- a free-standing (110) film of 8 cation layers cut from tetragonal (P42/nmc) ZrO2, indexed on a 3.6 × 3.6 × 5.2 Å cell, bare: r2SCAN+rVV10 (remark: not checked against measurements) total energy of the corresponding bulk phase relative to the bulk m-phase (P21/c) 60.9 meV per cation
- freestanding (101)-oriented HfO2 thin film 8 cation layers thick, cut from the ferroelectric orthorhombic Pca2_1 phase, polar axis c, bare: r2SCAN on r2SCAN+rVV10 geometries (remark: not checked against measurements) total energy of the corresponding bulk phase relative to the bulk m-phase (P21/c) 61.7 meV per cation